DFT results

* rhombohedral In$_4$Al$_3$P$_2$Sb$_5$ [R3m, no. 160], with the lattice vectors of In$_4$Al$_3$As$_2$Sb$_5$: DFT (LDA) calculated band gap 0.0 eV
* orthorhombic Hg$_4$ZnSe$_2$Te$_3$ [Imm2, no. 44], +1.5% shear deformation between [001] and [010]: Stillinger-Weber (force field) strain-induced change in total energy 0.457 meV atom⁻¹, shear stress τ 0.321 GPa
* dolomite-type BaB$_2$TiO$_6$: DFT-HSE06 calculated band gap 4.3 eV
* VMoSSe3 [P3m1]: TASK total magnetic moment per atom 0.2 μB/atom